Computed values

With r²SCAN+D3(BJ), we obtain for Hf2Ti2SnS10 (hafnium titanium tin sulfide) (C2/m) (+2.4% biaxial strain in the (100) plane) a hole mass (harmonic mean over directions) of 0.746 m_e, an energy relative to the unstrained cell of 6.876 meV/atom and a mean in-plane stress, positive in tension of 2.182 GPa.
Calculations on NiB4 (nickel boride) (R-3m) (-0.8% biaxial strain in the (0001) plane) with r2SCAN meta-GGA yield a volume of 7.2 Å³ per atom.
Calculations on the Y-Pt-Al compound Y2Pt6Al (C2/m) with r2SCAN meta-GGA yield a calculated band gap of 0.00 eV.
Calculations on the Sr-Pd-Ag compound Sr4PdAg3 (R-3m) with PET-OMat-S (machine-learned potential) yield a lowest optical phonon at the zone centre (negative if imaginary) of 46.99 cm⁻¹.
With r2SCAN meta-GGA, we obtain for trititanium aluminide (P63/mmc) (+1.2% biaxial strain in the (10-10) plane) a lattice constant c of 4.686 Å, a density of 4.216 g/cm³, a mean distance to the nearest neighbour of 2.815 Å, a shortest distance from Al to its first shell of neighbours of 2.846 Å, a longest distance from Al to its first shell of neighbours of 2.908 Å and a strain normal to the (10-10) plane of -0.908 %. As measured, unstrained Ti3Al (P63/mmc) has a density of 4.2 g/cm³. As measured, unstrained Ti3Al (α2, D0_19, P63/mmc) has a = 5.782, c = 4.629 Å.
Calculations on Cd3ZnSeTe3 (P3m1) with r2SCAN meta-GGA yield a volume of 31.7 Å³ per atom.
With DFT (PBEsol), we obtain for the Nb-Co-Ni-Ga compound Nb2Co8NiGa (P3m1) a net magnetic moment of 0.30 μB per atom.
Calculations on Ba4Sn3Ge9 (Cm) (-0.8% uniaxial strain along [001]) with DFT (PBEsol) yield a density of states within about 0.4 eV of the Fermi level of 0.428 states/eV per atom, an energy relative to the unstrained cell of 0.361 meV/atom and a uniaxial stress, positive in tension of -0.617 GPa.
Calculations on Zr2TeSe (P-6m2) with r2SCAN meta-GGA yield a lattice constant a of 3.640 Å, a lattice constant c of 7.667 Å, a density of 7.343 g/cm³ and a mean distance to the nearest neighbour of 2.806 Å.
Calculations on TiWMoCo (Imm2) with PBEsol+SOC yield a net magnetic moment of 0.32 μB per atom.
With HSE06+D3(BJ), we obtain for C16H10CdN4S4 (C2) a calculated band gap of 3.53 eV.
With rev-vdW-DF2, we obtain for Cu2HgPbSeTe3 (Cm) a density of states within about 0.2 eV of the Fermi level of 0.297 states/eV per atom.